DFT results

- vacancy-compensated Zr-doped AlN in the layered hexagonal phase, kept flat, with 6.25% Zr and 2.08% vacancies per cation site, epitaxially strained to the (0001) plane of the wurtzite phase at -2% biaxial strain, single Al₄₄Zr₃N₄₈ SQS: DFT (LDA) (remark: not checked against measurements) lattice constant a 3.071 Å, lattice constant c 4.503 Å
- polar orthorhombic (Pca21) Hf0.25Zr0.75O2 with La on 12.5% of the cation sites and compensating vacancies on 3.12% of the O sites, stress-free, one quasi-random Zr21Hf7La4O62 cell: DFT (LDA) (remark: not checked against measurements; the polar phase is strongly distorted) lattice constant a 5.199 Å, lattice constant b 5.084 Å, lattice constant c 5.134 Å
- rhombohedral Sb₂Te₃ (R3̄m), layered tetradymite structure: r2SCAN+rVV10 lattice constant a 4.292 Å, lattice constant c 31.008 Å
- zinc-blende-type GaN alloyed with Sr and Hf at cation fractions of 8.33% and 8.33%, respectively, zero external stress, random alloy modelled by one Ga₄₀Sr₄Hf₄N₄₈ SQS: DFT-PBEsol (remark: not checked against measurements) lattice constant a 4.610 Å
- zinc-blende-type GaN alloyed with Mg and Ge at cation fractions of 16.7% and 16.7%, respectively, zero external stress, random alloy modelled by one Ga₃₂Mg₈Ge₈N₄₈ SQS: DFT (LDA) (remark: not checked against measurements) lattice constant a 4.478 Å
- anatase TiO₂ supercell of 16 formula units with 1 In and 1 Ta substituting for Ti, minimum-energy configuration among those sampled, fully optimized, Pm symmetry, axes as in undistorted anatase, ordered a ≤ b: r2SCAN+rVV10 (remark: not checked against measurements) lattice constant a 3.790 Å, lattice constant b 3.800 Å, lattice constant c 9.684 Å, volume per formula unit 34.87 Å³, largest deviation of a cell angle from 90° 0.1 degrees
- zinc-blende-type Al₀.₆₇Sc₀.₃₃N alloyed with Ca and Ti at cation fractions of 4.17% and 4.17%, respectively, zero external stress, random alloy modelled by one Al₂₈Sc₁₆Ti₂Ca₂N₄₈ SQS: DFT-PBEsol (remark: not checked against measurements) lattice constant a 4.573 Å
- rocksalt-structured AlN with 16.7% of its cation sites taken by Li and 16.7% by Ta, zero external stress, random alloy modelled by one Al₃₂Li₈Ta₈N₄₈ SQS: DFT-r2SCAN (remark: not checked against measurements) lattice constant a 4.143 Å
- planar-constrained hexagonal h-AlN with 4.17% of the cations replaced by In and 4.17% by La, zero external stress, random alloy modelled by one Al₄₄In₂La₂N₄₈ SQS: DFT-PBEsol (remark: not checked against measurements) lattice constant a 3.358 Å, lattice constant c 4.280 Å
- Ruddlesden-Popper form of Ba₄Hf₃O₁₀, biaxially strained (001) film (-2%), Cmce phase, ideal Ruddlesden-Popper axes with a ≤ b: DFT-PBEsol (remark: not checked against measurements) lattice constant a 4.075 Å, lattice constant b 4.075 Å, lattice constant c 30.397 Å, volume per formula unit 252.32 Å³, mean bond angle at the anions that join octahedra 171.3 degrees
- planar-constrained hexagonal h-AlN with 16.7% of the cations replaced by Zn and 16.7% by Si, epitaxially strained to the (0001) plane of the wurtzite phase at +1% biaxial strain, single Al₃₂Zn₈Si₈N₄₈ SQS: DFT-PBEsol (remark: not checked against measurements) lattice constant a 3.136 Å, lattice constant c 4.486 Å
- zinc-blende-type ZnS alloyed with Cd at a cation fraction of 8.33%, zero external stress, random alloy modelled by one Zn₄₄Cd₄S₄₈ SQS: DFT-PBEsol (remark: not checked against measurements) lattice constant a 5.394 Å
- zinc blende Zn0.67Mg0.33O with Hf on 4.17% of the cation sites and compensating vacancies on 4.17% of the cation sites, stress-free, one quasi-random Zn28Mg16Hf2O48 cell: DFT-r2SCAN (remark: not checked against measurements) lattice constant a 4.553 Å
- planar-constrained hexagonal h-AlN with 8.33% of the cations replaced by Mg and 8.33% by Zr, epitaxially strained to the (0001) plane of the wurtzite phase at -3% biaxial strain, single Al₄₀Mg₄Zr₄N₄₈ SQS: r2SCAN+rVV10 (remark: not checked against measurements) lattice constant a 3.079 Å, lattice constant c 4.718 Å
- layered hexagonal (held flat) AlN with Sr on 8.33% of the cation sites and Zr on 8.33% of the cation sites, stress-free, one quasi-random Al40Sr4Zr4N48 cell: DFT-PBEsol (remark: not checked against measurements) lattice constant a 3.419 Å, lattice constant c 4.332 Å
- zinc-blende-type Al₀.₆₇Sc₀.₃₃N alloyed with Zn and Hf at cation fractions of 2.08% and 2.08%, respectively, zero external stress, random alloy modelled by one Al₃₀Sc₁₆HfZnN₄₈ SQS: DFT-PBEsol (remark: not checked against measurements) lattice constant a 4.548 Å